Simulation summary

KMgAs [P4/nmm] by Boltzmann equation in r2SCAN → share of the lattice thermal conductivity that is tunnelling between modes at 300 K by the Boltzmann equation in r2SCAN 2 %, mean lattice thermal conductivity in r2SCAN at 300 K 4.47 W/(m K), ratio of the best direction's lattice thermal conductivity to the worst's at 300 K by the Boltzmann equation in r2SCAN 3.07, lattice thermal conductivity in its worst direction at 300 K by the Boltzmann equation in r2SCAN 1.88 W/(m K), mean width of the phonons, as a share of their frequency, at 300 K by the Boltzmann equation in r2SCAN 1.4 %